Simulation summary

Calculations on SrCu4Zn2 (space group Pnma) with a learned potential, quasi-harmonic to first order, on a structure that the potential relaxed and DFT didn't yield a direction-averaged linear CTE at 300 K (MLIP) of 20.5 ppm/K, a Grüneisen parameter γ at 300 K (MLIP) of 1.83, a thermal pressure coefficient αK_T at 300 K (MLIP) of 4.54 MPa/K, a linear thermal expansion coefficient along the a axis at 300 K from a machine-learning potential of 24.3 ppm/K, a b-axis CTE at 300 K (ML potential) of 18.2 ppm/K and a linear thermal expansion coefficient αc at 300 K calculated with a machine learning interatomic potential of 18.9 ppm/K. Calculations on aluminum nitride (space group F-43m) with r2SCAN, of the electrons alone, at long wavelengths yield an optical birefringence of 0.000 and an index of refraction of 2.062. Experiment gives AlN (phase not stated) a refractive index of 2.2 (single crystal, approximate, nearly constant over 400-600 nm). Calculations on FeTaTe3 (space group P21/m) with r2SCAN+rVV10 yield a largest atomic magnetic moment of 2.78 Bohr magnetons, a μ0M of 0.00 T and a lowest energy among non-FM spin configurations, referenced to FM of -92 meV per magnetic atom. Calculations on BaLaScZrO6 (space group P21/m) with DFT (LDA) yield a volume of 13.5 A^3/atom. Calculations on Ru2TiGe (space group P63/mmc) with r2SCAN+rVV10 yield a volume of 15.1 A^3/atom. With DFT (r2SCAN), we obtain for TlGeTaO5 (space group C2/c) a ρ of 7.83 g/cm3, a ΔE vs. competing phases of 77 meV per atom and a crystal binding energy relative to isolated atoms of 5.68 eV atom⁻¹. Calculations on the (010) surface of Cd2InAsS2 (space group Cmc21) with DFT (r2SCAN) yield a surface energy of 0.44 J/m^2. Calculations on Cd2SeS (space group R3m) with DFT (r2SCAN) yield a volume of 27.1 A^3/atom. Calculations on chalcopyrite-type CuPN2 (temperature: 300) with Boltzmann equation in r2SCAN yield an average κL at 300 K (BTE, r2SCAN) of 15.09 W/m-K, a r2SCAN phonon thermal conductivity κph in the direction of poorest heat conduction at 300 K of 14.1 W/m-K, a r2SCAN Boltzmann-transport lattice thermal conductivity anisotropy (highest/lowest direction) at 300 K of 1.21, an average relative linewidth ⟨Γ/ω⟩ at 300 K from the r2SCAN phonon Boltzmann equation of 2.36 % and a wave-like tunneling fraction of the lattice thermal conductivity at 300 K from the Boltzmann transport equation with r2SCAN of 2.13 %. With r2SCAN+rVV10, we obtain for TiSnO3 (space group R-3c) a volume of 11.8 A^3/atom. With DFT (r2SCAN), we obtain for SrLa5BiS7 (space group P1) a bulk modulus of 63 GPa. With DFT (r2SCAN), we obtain for Pb6SnAs7 (space group R-3) a formation enthalpy of -0.01 eV atom⁻¹. With DFT (r2SCAN), we obtain for Ba2PbTiO6 (space group Amm2) a net magnetic moment μ of 0.00 μB/atom. With DFT (r2SCAN), we obtain for the (112) surface of Pd3Ag2Au3 (space group I-4m2) a vacuum work function of 4.87 eV. Calculations on Nb2O3N (space group Imm2) with DFT (r2SCAN) yield a width of the transparency window above the lowest plasmon of 0.13 eV, a width of the energy window where the principal components of Re ε differ in sign of 0.94 eV, a C*ab of 12, a CIE L* of 45, an a* of 7 and a b* of -9. Calculations on the (105) surface of Ag3InGa2Se6 (space group I-4) with r2SCAN+rVV10 yield a surface energy of 0.50 J/m^2. With r2SCAN+U, we obtain for the (01-11) surface of Cr(IO3)(SeO3) (space group P3) (remark: may be polar) a surface energy of 0.66 J/m^2. Calculations on Pd3CuZn5 (space group P-31m) with DFT (r2SCAN) yield a volume of 13.7 A^3/atom. With Meep, on r2SCAN, we obtain for Li2AgBi (space group F-43m) a wire grid polarizer contrast ratio at 365 nm of 45.7 dB and an optical transmission through the wire-grid polarizer (WGP) at 365 nm of 61 %. Calculations on tetragonal barium peroxide with derived from the Bethe-Salpeter equation (on r2SCAN's bands, from G0W0's gap), with any spin-orbit correction yield a first bright exciton energy with spin-orbit correction of 4.13 eV. Calculations on the (100) surface of pyrite-type ruthenium disulfide (space group Pa-3) with DFT (r2SCAN) yield a surface energy of 1.26 J/m^2. Calculations on C29H4 (space group P-1) (carriers: holes) with hybrid DFT (HSE06) yield a HSE06 hole effective mass along the lightest direction of 0.06 m0, a maximum effective mass of holes over all directions with the HSE06 hybrid functional of 33.72 m0, a valence-band DOS effective mass md* from HSE06 of 0.52 m0, an assured HSE06 hole DOS effective mass of 0.52 m0, a hole Fermi surface complexity factor (HSE06) of 5.8 and an assured hole Fermi surface complexity factor (HSE06) of 5.8. With hybrid DFT (HSE06), we obtain for SrLa2Nb2WO12 (space group I41/a) a computed electronic band gap of 5.51 eV. Calculations on SrAuIn6 (space group P4/mmm) with DFT (r2SCAN) yield a bulk modulus of 49 GPa.